Formula, Symmetry, Case, Method, Electron affinity [eV]
trigonal SrZn2As2, P-3m1, "(10-12) slab, top layer a half-occupied layer of Sr, then Zn, from the bulk band edges", r2SCAN, 2.4
hexagonal K6CoSe4, P63mc, "(11-20) slab, top layer K, then KSe, from the bulk band edges", r2SCAN+rVV10, 0.9
BaTa2O6, Pmma, "(201) surface, ending in half a plane of O over TaO, from the bulk band edges", r2SCAN, 3.7
petedunnite (CaZnSi2O6), C2/c, "(11-1) slab, top layer Si, then 2 O, from the bulk band edges", r2SCAN, 2.0